Within r2SCAN, an As$_\text{i}$ (q = 0) center in orthorhombic Cs$_{2}$As$_{3}$ (No. 69) (supercell of 30 atoms, under cesium-rich conditions) is found to have a defect formation energy of 1.95 eV.
A V$_\text{Sb}$ (q = 0) center (site 1 of 3) in tetragonal Ca$_{2}$MgPd$_{3}$Sb$_{4}$ (No. 115) (30-atom cell, chemical potentials of the pure elements) was studied in r2SCAN, where its defect formation energy equals 0.58 eV.
Within OFR2, a Pd$_\text{Rh}$ (q = 0) center in tetragonal ZrRhPdAl (No. 119) (32-atom cell, chemical potentials of the pure elements) (remark: doubtful: it includes the strain energy of another functional's geometry) is found to have a defect formation energy of 0.42 eV.
Within HSE06, a Vac$_\text{V}$ (q = 0) center in hexagonal TaNb$_{2}$VN$_{4}$ (No. 187) (32-atom cell, chemical potentials of the pure elements) (remark: doubtful: it includes the strain energy of another functional's geometry) is found to have a defect formation energy of 4.18 eV.
Within r2SCAN+SOC, a V$_\text{Ag}$ (q = 0) center in tetragonal BaMg$_{6}$Ag$_{2}$ (No. 123) (36-atom cell, chemical potentials of the pure elements) (remark: doubtful: it includes the strain energy of another functional's geometry) is found to have a defect formation energy of 0.89 eV.
Within HSE06, a V$_\text{Ga}$ (q = 0) center (site 2 of 2) in triclinic HgGa$_{2}$Se$_{3}$Te (No. 1) (35-atom cell, chemical potentials of the pure elements) is found to have a defect formation energy of 3.09 eV.
Within LDA, a V$_\text{Al}$ (q = 0) center (8-fold site) in trigonal PtCu$_{2}$Al$_{2}$ (No. 156) (30-atom cell, chemical potentials of the pure elements) (remark: doubtful: it includes the strain energy of another functional's geometry) is found to have a defect formation energy of 2.38 eV.
Within PBEsol, a V$_\text{C}$ (q = 0) center (site 2 of 5) in trigonal Nb$_{2}$Si$_{3}$C$_{5}$ (No. 156) (40-atom cell, chemical potentials of the pure elements) is found to have a defect formation energy of 1.49 eV.
Within r2SCAN+rVV10, a neutral Cu interstitial in GaAlAsSb (P-4m2) (32-atom cell, from the pure elements) is found to have a defect formation energy of 1.79 eV.
A V$_\text{Si}$ (q = 0) center in tetragonal Ge$_{11}$Si (No. 115) (supercell of 48 atoms, under germanium-rich conditions) was studied in LDA (remark: doubtful: it includes the strain energy of another functional's geometry), where its defect formation energy equals 2.46 eV.
Within PBEsol, a Ti$_\text{Nb}$ (q = 0) center in trigonal TiNbCSn (No. 164) (32-atom cell, chemical potentials of the pure elements) is found to have a defect formation energy of -0.69 eV.
A neutral O vacancy (next to 2 Hf and 1 V) in Hf2TiVO8 (Pmmm) (36-atom cell, from the pure elements) was studied in r2SCAN+D3(BJ)-ATM, where its defect formation energy equals 5.34 eV.